Computed values

We ran DFT-HSE06 on Hf0.75Zr0.25O2 (monoclinic, P21/c) (zero pressure, one Hf24Zr8O64 SQS) and found that its pseudocubic short-axis length is 5.133 angstrom, its intermediate-length cell edge in the pseudocubic setting is 5.180 angstrom and its longest pseudocubic lattice constant is 5.307 angstrom.
When ZrO2 with the monoclinic P21/c structure, Ag acceptors on 6.25% of the cation sublattice, O-site vacancies (4.69%) providing charge compensation (zero pressure, one Zr30Ag2O61 SQS) is calculated with r2SCAN+rVV10 (remark: not checked against measurements), the pseudocubic short-axis length is 5.141 angstrom, the intermediate-length cell edge in the pseudocubic setting is 5.216 angstrom and the longest pseudocubic lattice constant is 5.320 angstrom.
We ran DFT-PBEsol on vacancy-compensated N-doped ZrO2 (monoclinic, P21/c) with 3.12% N on anion sites and 1.56% vacancies on O sites (unstrained Zr32O61N2 supercell) (remark: not checked against measurements) and found that its pseudocubic short-axis length is 5.141 angstrom, its intermediate-length cell edge in the pseudocubic setting is 5.205 angstrom and its longest pseudocubic lattice constant is 5.305 angstrom.
We ran DFT-PBEsol on tetragonal P42/nmc ZrO2 co-doped with Y on 3.12% of cation sites and F on 1.56% of anion sites (zero pressure, one Zr31YO63F SQS) (remark: not checked against measurements) and found that its pseudocubic short-axis length is 5.079 angstrom, its intermediate-length cell edge in the pseudocubic setting is 5.079 angstrom and its longest pseudocubic lattice constant is 5.186 angstrom.
When antipolar orthorhombic (Pbca) ZrO2 with Ce on 12.5% of the cation sites, with the dopants filling adjacent cation planes in turn, normal to the polar phase's c axis (stress-free, Zr28Ce4O64 cell) is calculated with DFT (LDA), the pseudocubic short-axis length is 5.049 angstrom, the intermediate-length cell edge in the pseudocubic setting is 5.083 angstrom and the longest pseudocubic lattice constant is 5.238 angstrom.
When tetragonal P42/nmc ZrO2 with Ga substituting 12.5% of the cation sites and charge-compensating vacancies on 3.12% of the O sites (polar-phase (001) in-plane lattice, ε_∥ = 0%, this phase in its lowest-energy epitaxial orientation, single quasirandom Zr28Ga4O62 supercell) is calculated with DFT-r2SCAN (remark: not checked against measurements; the tetragonal cell is distorted, and is tetragonal only on average), the pseudocubic short-axis length is 5.054 angstrom, the intermediate-length cell edge in the pseudocubic setting is 5.093 angstrom and the longest pseudocubic lattice constant is 5.283 angstrom.
We ran DFT-PBEsol on antipolar orthorhombic (Pbca) HfO2 doped with 6.25 cat.% Ti (polar-phase (001) in-plane lattice, ε_∥ = -3%, this phase in its lowest-energy epitaxial orientation, single quasirandom Hf30Ti2O64 supercell) (remark: not checked against measurements) and found that its pseudocubic short-axis length is 4.849 angstrom, its intermediate-length cell edge in the pseudocubic setting is 5.062 angstrom and its longest pseudocubic lattice constant is 5.243 angstrom.
We ran DFT-PBEsol on monoclinic (P21/c) ZrO2 with Ga on 6.25% of the cation sites and compensating vacancies on 1.56% of the O sites (clamped to the polar phase's (001) plane at +2% biaxial strain, in its own lowest orientation, one quasi-random Zr30Ga2O63 cell) (remark: not checked against measurements) and found that its pseudocubic short-axis length is 5.137 angstrom, its intermediate-length cell edge in the pseudocubic setting is 5.142 angstrom and its longest pseudocubic lattice constant is 5.352 angstrom.
We ran r2SCAN+rVV10 on Al,Nb:Hf0.5Zr0.5O2, orthorhombic Pbcn, 12.5% Al + 12.5% Nb on cation sites (zero pressure, one Hf12Zr12Al4Nb4O64 SQS) (remark: not checked against measurements) and found that its pseudocubic short-axis length is 4.874 angstrom, its intermediate-length cell edge in the pseudocubic setting is 5.113 angstrom and its longest pseudocubic lattice constant is 5.614 angstrom.
We ran DFT-r2SCAN on a Pbcn-phase HfO2 supercell with 3.12 Y and 3.12 Sc substituents per 100 cation sites and 1.56 charge-compensating vacancies per 100 O sites (zero pressure, one Hf30YScO63 SQS) (remark: not checked against measurements) and found that its pseudocubic short-axis length is 4.930 angstrom, its intermediate-length cell edge in the pseudocubic setting is 5.231 angstrom and its longest pseudocubic lattice constant is 5.719 angstrom.
When antipolar o-ZrO2 (Pbca) with 6.25% Sc cation substitution compensated by 1.56% vacancies on the O sublattice (polar-phase (001) in-plane lattice, ε_∥ = 0%, this phase in its lowest-energy epitaxial orientation, single quasirandom Zr30Sc2O63 supercell) is calculated with DFT-PBEsol (remark: not checked against measurements), the pseudocubic short-axis length is 5.031 angstrom, the intermediate-length cell edge in the pseudocubic setting is 5.050 angstrom and the longest pseudocubic lattice constant is 5.246 angstrom.
We ran r2SCAN+rVV10 on antipolar o-HfO2 (Pbca) with 3.12% Sr cation substitution compensated by 1.56% vacancies on the O sublattice (polar-phase (111) in-plane lattice, ε_∥ = 0%, this phase in its lowest-energy epitaxial orientation, single quasirandom Hf31SrO63 supercell) (remark: not checked against measurements) and found that its pseudocubic short-axis length is 5.013 angstrom, its intermediate-length cell edge in the pseudocubic setting is 5.073 angstrom and its longest pseudocubic lattice constant is 5.240 angstrom.